First-principles data

tetragonal W₅ReSi in P4/nmm, No. 129 | r2SCAN | computed E_gap 0.0 eV